OFR2 run on TaSe2 (#166), under biaxial strain of -1.6% in the (0001) plane finished: near-Fermi-level density of states (DOS, window half-width ≈ 0.2 eV) = 0.523 states/eV per atom, Fermi-surface average of v_F = 5.126 10⁵ m/s
PBEsol+SOC run on U2PdC2 (#139) (remark: doubtful) finished: near-Fermi-level density of states (DOS, window half-width ≈ 0.2 eV) = 2.271 states/eV per atom, largest single-site spin moment (m_max) = 0.862 μB, maximum absolute m_orb over all atomic sites = 0.759 μB
r2SCAN run on Mg2Ge3 (#12) finished: near-Fermi-level density of states (DOS, window half-width ≈ 0.2 eV) = 0.383 states/eV per atom
optB88-vdW run on Hf2PdP (Cmcm) finished: near-Fermi-level density of states (DOS, window half-width ≈ 0.2 eV) = 0.622 states/eV per atom